compound & space group & case & theory & remark & result \\
\hline
silanol-terminated SiO2(101) in the α-cristobalite structure, αOH = 4.9 OH/nm² (single silanols only) & - & reaction O-Zr(NMe2)3* + O3 → O-Zr(NMe2)2(NMeCH2-OOOH)* (oxidant's insertion; following O-H* + Zr(NMe2)4 → O-Zr(NMe2)3* + HNMe2; the grafted Zr is bonded to one O and one OH of the surface), 1.63 nm² surface cell & r2SCAN+rVV10 & not checked against measurements; an electron probably moves on adsorption; its electronic state is in doubt; the starting surface has a lower form; the surface has already gained unpaired spins & adsorption energy before reaction (negative if bound) -2.08 eV \\
conversion of adsorbed Cp to adsorbed CHCHCHCHCH on Rh(100) & - & - & rev-vdW-DF2 & - & C-C distance in the transition state (breaking bond) 2.03 Å; magnitude of the transition state's imaginary frequency (rigid slab) 402 cm-1; net Bader charge on the adsorbate in the transition state -0.33 e; zero-point correction to the forward barrier -0.06 eV \\
gaseous thiophene & - & - & binary-encounter-Bethe (BEB) theory on G0W0 levels//ωB97X-D3(BJ) & not checked against measurements & electron-impact ionization rate coefficient (Maxwellian electrons, kT = 2 eV) 5e-16 m³/s; electron-impact ionization rate coefficient (Maxwellian electrons, kT = 3 eV) 3.5e-15 m³/s; electron-impact ionization rate coefficient (Maxwellian electrons, kT = 5 eV) 2e-14 m³/s; electron-impact ionization rate coefficient (Maxwellian electrons, kT = 10 eV) 9.8e-14 m³/s \\
fluorinated m-HfO2(-111) (18.3 F/nm²) & - & one impact of a neutral 25 eV Xe atom, incident at 90° to the surface plane, undeflected path 1.14 Å from F and 1.30 Å from Hf, respectively 1.0 Å above and 0.5 Å below the highest host atom, depth positive below that atom, target temperature 0 K & r2SCAN molecular dynamics & one trajectory, not a mean & distance from the projectile to its nearest atom (at 1.3 fs) 3.63 Å; distance from the projectile to its nearest atom (at 11.6 fs) 3.04 Å; distance from the projectile to its nearest atom (at 22.3 fs) 2.48 Å; distance from the projectile to its nearest atom (at 33.1 fs) 2.13 Å; distance from the projectile to its nearest atom (at 47.1 fs) 2.27 Å; distance from the projectile to its nearest atom (at 63.2 fs) 2.20 Å \\
rhombohedral NbLiO3 & R3c & LiNbO3 structure type, triaxial (hydrostatic) tensile loading & r2SCAN & past the first instability in r2SCAN & distance between the Li-O neighbours that the load stretches most (at 4% mean linear strain) 2.320 Å \\
triclinic ordered GeSe0.25S0.75 & P-1 & vanadium-for-Ge substitution, alloy with ordered site occupancy, 2i crystallographic site with 3 adjacent sulfur atoms, 2.44 Å away on average & DD-RSH-CAM & this method missed its lab check & only stable charge 0.00 e \\
amorphous indium gallium zinc oxide with an atomic ratio of In:Ga:Zn = 1:4:1 & - & O atom (of a hydroxyl; neighbours Ga at 1.91 Å (which has 5 O), Ga at 1.95 Å (5 O); H at 0.980 Å; 0.98 Å from the defect) at interstitial H (charge -1; as a hydroxyl; nearest metals Ga at 2.4 Å, Ga at 2.6 Å, Zn at 2.7 Å, Ga at 2.8 Å and In at 3.0 Å) & LAK ΔSCF on r2SCAN geometries & a learned potential made the glass; it may ionize in a larger cell; metals trap two of the electrons, and in HSE06 such forms are almost never as stable as charge +1; without the cell's charged background, about 0.2 eV higher per unit of positive charge & core-level O 1s binding-energy shift (relative to its element's mean in the defect-free film) 1.83 eV \\
Ru(0001) fully covered with fcc-site H & - & Cl atom (bonded to Al; one of 2 alike) of intact adsorbed AlMeCl2, areal coverage of 0.99 per square nanometer & PBEsol ΔSCF on r2SCAN+rVV10 geometries & its lab check passed, but had no case like this & core-level Cl 2p3/2 binding energy (from the Fermi level, calibrated to one measured line) 198.02 eV \\
amorphous In-Ga-Zn oxide (In:Ga:Zn = 3:2:1) & - & O atom (bonded to 2 In and 1 Ga; 3.74 Å from the defect) at interstitial H (charge +1; as a hydroxyl; nearest metals Ga at 2.4 Å, In at 2.6 Å, Ga at 2.7 Å, Ga at 2.7 Å and In at 3.2 Å) & r2SCAN & not checked against measurements; a learned potential made the glass; without the cell's charged background, about 0.2 eV higher per unit of positive charge; with the core hole its sign may differ & initial-state O 1s binding-energy shift (relative to its element's mean in the defect-free film) -0.62 eV; initial-state O 1s binding-energy shift (relative to the same atom without the defect) 0.14 eV \\
amorphous indium gallium zinc oxide with an atomic ratio of In:Ga:Zn = 3:1:2 & - & O atom (bonded to 1 In and 4 Zn; 2.88 Å from the defect) at an O vacancy holding two H (charge 0; as two H on metals; the missing O was bonded to 2 In, 1 Ga and 1 Zn; nearest metals In at 2.0 Å, In at 2.2 Å, Ga at 2.3 Å, Zn at 2.8 Å and Ga at 3.3 Å) & LAK on r2SCAN geometries & such values missed their lab check; a learned potential made the glass; includes a lasting rearrangement of the glass & quadrupole coupling C_Q of ¹⁷O 1.14 MHz \\
(110) surface of silicon with every outermost atom terminated by a single hydrogen atom & - & etch step (*Si)(*SiH)2SiCl + HF(g) → (*Si)(*SiH)SiClF + *SiH2 (HF breaking the Si-Si chain bond), 1.25 nm² surface cell & r2SCAN+rVV10 & its k-points omit Γ, so the gap may be too wide & highest occupied level of the slab (before the step, relative to vacuum) -5.47 eV; lowest unoccupied level of the slab (before the step, relative to vacuum) -3.39 eV \\
β-Si3N4(0001) slab with 6.0 F atoms and 6.0 NH groups per nm² & - & one impact of a neutral 25 eV Ar atom, incident at 90° to the surface plane, undeflected path 0.15 Å from H and 0.52 Å from N, respectively 0.7 Å above and 0.2 Å below the highest host atom, depth positive below that atom, target temperature 0 K & r2SCAN molecular dynamics & one trajectory, not a mean & kinetic energy of the slab (at 40.6 fs) 7.47 eV; kinetic energy of the slab (at 74 fs) 5.05 eV; kinetic energy of the slab (at 102.5 fs) 5.41 eV; kinetic energy of the slab (at 123.4 fs) 6.54 eV; kinetic energy of the slab (at 161 fs) 6.85 eV; kinetic energy of the slab (at 178.7 fs) 6.63 eV \\